## WSeTe (P63mc, hexagonal), Sb at the Se position, substitution level 1/8
r²SCAN+rVV10 results
remark: doubtful: it includes the strain energy of another functional's geometry
ΔE_sub: 2.1 eV

## Si2GeN4 (P21/m, monoclinic)
GGA-PBEsol results
remark: doubtful: it includes the strain energy of another functional's geometry
formation energy: -0.9 eV/atom

## nickel disilicide (1 1 1) (Fm-3m, cubic), 6.2 Å thick film
PET-OMat-S (machine-learned potential) results
specific surface energy: 1.1 J/m2

## 2H-MoS2 (P63/mmc), Re substituting for Mo, 1 in 8
HSEsol results
calculated maximum bandgap in the neighbourhood of the Fermi energy: 0.641 eV
calculated HOMO-LUMO gap: 0.000 eV
maximum local spin moment: 0.337 μB